Calculated properties

When Li2HF (P3m1) is calculated with DFT-r2SCAN, the energy of formation is -1.8 eV per atom.

We ran r²SCAN+rVV10 on AlVO4 (#35) and found that its energy of formation is -2.9 eV per atom.

We ran DFT-r2SCAN on Sr3Rh(CN)3 (P63/m) and found that its energy of formation is -0.7 eV per atom.

We ran DFT-PBEsol on Y2TcH6 (P-3m1) and found that its energy of formation is -0.5 eV per atom.

We ran DFT-r2SCAN on Li4MgGa (#191) and found that its energy of formation is -0.2 eV per atom.

When Li3BaZn2 (#164) is calculated with DFT-r2SCAN, the energy of formation is -0.1 eV per atom.

When SrCaTi2O6 (Cmcm) is calculated with DFT-r2SCAN, the energy of formation is -3.4 eV per atom.

When Sn2I (#164) is calculated with r²SCAN+rVV10, the energy of formation is -0.2 eV per atom.

We ran DFT-HSE06 on 2H-GeSi and found that its energy of formation is 0.0 eV per atom.

We ran r²SCAN+rVV10 on Te3O8 (C2) and found that its energy of formation is -1.0 eV per atom.

We ran DFT-PBEsol on CsC4Bi (#164) and found that its energy of formation is -0.1 eV per atom.

We ran DFT-r2SCAN on EuS2 (#14) and found that its energy of formation is -1.7 eV per atom.

We ran DFT-PBE on CaRhBeSi2 (#129) and found that its energy of formation is -0.6 eV per atom.

When rutile VO2 (#136) is calculated with r²SCAN+rVV10, the energy of formation is -2.7 eV per atom. As measured, VO2 (P42/mnm) has a formation enthalpy of -713 kJ/mol (tetragonal).

We ran DFT-r2SCAN on AgTiO(AsO4) (#33) and found that its energy of formation is -1.9 eV per atom.

When TlLuSe2 (#166) is calculated with DFT-r2SCAN, the energy of formation is -1.5 eV per atom.